cubic scandium nickel germanide Sc₁₂Ni₆Ge in No. 204 by DFT-r2SCAN -> calculated band gap 0.00 eV
tetragonal TaNb₅Sn₂ intermetallic in No. 115 by DFT-r2SCAN -> bulk modulus 175 GPa
orthorhombic lanthanum iridium oxide La₃IrO in No. 62 by DFT-r2SCAN -> net magnetic moment 0.00 μB/atom
cubic GeAs₄Se₈(100) surface in No. 216 by r²SCAN+rVV10 -> surface energy 0.25 J/m2